Calculated properties

Within a mean-field microkinetic model on optB88-vdW//rev-vdW-DF2 (worse than guessing on published processes), thermal ALD of W on W(110) from WO2Cl2, then CH3CH(CH3)OH (doses: 10 Pa for 2 s then 100 Pa for 10 s, with 5 s purges) (remark: this model missed its lab check; saturation is unsure, as dense layers rebuild the surface; no growth of W; that may be false, as this functional puts deposition too far uphill) is found to have a net per-cycle W growth at 100 °C of 0.00 atoms/nm², a net per-cycle W growth at 200 °C of 0.00 atoms/nm², a net per-cycle W growth at 300 °C of 0.00 atoms/nm² and a net per-cycle W growth at 400 °C of 0.00 atoms/nm².